Calculated properties

[r2SCAN+rVV10] slab model of the orthorhombic Pca21 HfO2 (101) surface (free-standing, 8 cation layers), polar axis ∥ c, double-sided H2O adsorption at 5 per 36 Å² per face (remark: not checked against measurements; it may have no barrier to the lower form; only metastable): effective coordination number in cation layer 7 (counted from the polarization's positive face) = 6.7, effective coordination number in cation layer 8 (counted from the polarization's positive face) = 6.5
[r2SCAN+rVV10] free-standing (110)-oriented anatase TiO2 film (I41/amd, 13 cation layers thick), zero adsorbate coverage (remark: not checked against measurements): effective coordination number in cation layer 7 (counted from the surface, mean of both faces) = 6.0
[r2SCAN+rVV10] substrate-free Hf0.5Zr0.5O2 film 10 cation layers thick, cut parallel to the (110) plane of the monoclinic P21/c crystal, alternating Hf/Zr atomic layers, clean surfaces (remark: not checked against measurements): effective coordination number in cation layer 7 (counted from the face with the higher vacuum level) = 6.7, effective coordination number in cation layer 8 (counted from the face with the higher vacuum level) = 6.7, effective coordination number in cation layer 9 (counted from the face with the higher vacuum level) = 6.5, effective coordination number in cation layer 10 (counted from the face with the higher vacuum level) = 5.3
[r2SCAN+rVV10] free-standing wz-GaN(0001) (bulk space group P6_3mc, thickness of 10 cation layers), zero adsorbate coverage (remark: not checked against measurements; the relaxation didn't fully converge): effective coordination number in cation layer 7 (counted from the polarization's positive face) = 4.0, effective coordination number in cation layer 8 (counted from the polarization's positive face) = 4.0, effective coordination number in cation layer 9 (counted from the polarization's positive face) = 4.0, effective coordination number in cation layer 10 (counted from the polarization's positive face) = 3.8
[r2SCAN+rVV10] a free-standing (011) film of 8 cation layers cut from polar orthorhombic (Pca21) ZrO2, polar axis c, with 3 H2O taken up on each face and 1 × (H⁺ taken off on the positive face and H⁺ added on the negative face) per 38 Å² cell (remark: not checked against measurements): effective coordination number in cation layer 7 (counted from the polarization's positive face) = 6.7, effective coordination number in cation layer 8 (counted from the polarization's positive face) = 6.3
[r2SCAN+rVV10] a free-standing (110) film of 16 cation layers cut from rock salt (Fm-3m) ZnO, bare (remark: not checked against measurements): effective coordination number in cation layer 7 (counted from the surface, mean of both faces) = 6.0, effective coordination number in cation layer 8 (counted from the surface, mean of both faces) = 6.0
[r2SCAN+rVV10] unsupported MgO(210) film (NaCl structure, Fm-3m, 16 cation layers), zero adsorbate coverage (remark: not checked against measurements): effective coordination number in cation layer 7 (counted from the surface, mean of both faces) = 6.0, effective coordination number in cation layer 8 (counted from the surface, mean of both faces) = 6.0